First-principles data

* TiBi (P2_13): mBEEF DOS within ~0.2 eV of EF 0.587 states/eV per atom
* Ti3Mo5 (P4/mmm), on the lattice of Ti3Co5: mBEEF DOS within ~0.2 eV of EF 0.781 states/eV per atom